First-principles data

1. Pm-3m HfIr3(100) on Amm2 BaTiO3(100): r2SCAN+rVV10 (remark: this method failed a lab check: work of separation) work of separation W$_{sep}$ 3.35 J/m^2
2. Im-3m Ta(110) with a R-3m PdCoO$_2$(01-15) overlayer: r2SCAN+rVV10 work of separation W$_{sep}$ 4.67 J/m^2, minimum distance across the interface d$_{min}$ 1.99 Å, ΔΦ (PdCoO$_2$ relative to Ta) 0.740 eV
3. Pm-3m SrMg(100) with a P6/mmm YGa$_2$(10-11) overlayer, coincidence cell 3: r2SCAN+rVV10 work of separation W$_{sep}$ 1.62 J/m^2, minimum distance across the interface d$_{min}$ 2.59 Å, ΔΦ (YGa$_2$ relative to SrMg) 0.745 eV
4. P42/mnm MgSb2O6(100) on Fm-3m BaS(100): r2SCAN+rVV10 work of separation W$_{sep}$ 0.939 J/m^2, minimum distance across the interface d$_{min}$ 2.48 Å, interface dipole potential step ΔV 3.21 eV
5. Fm-3m Au(111) with a R-3m Sb(0001) overlayer, coincidence cell 2: r2SCAN+rVV10 work of separation W$_{sep}$ 1.14 J/m^2, minimum distance across the interface d$_{min}$ 2.65 Å, ΔΦ (Sb relative to Au) -0.730 eV
6. P6$_3$/mmc Sr(0001)/P6$_3$/mmc SrAgP(0001): r2SCAN+rVV10 with HSE06 band edges (remark: this method failed a lab check: a barrier's change between two metals on one substrate) electron injection barrier 0.568 eV, hole injection barrier 0.374 eV
7. Fm-3m Na2Te(111) on R-3c LaAlO3(0001): r2SCAN+rVV10 work of separation W$_{sep}$ 0.683 J/m^2, minimum distance across the interface d$_{min}$ 2.20 Å, interface dipole potential step ΔV 0.369 eV
8. Hf2NiGa3 (Cm): r2SCAN bulk modulus K 141 GPa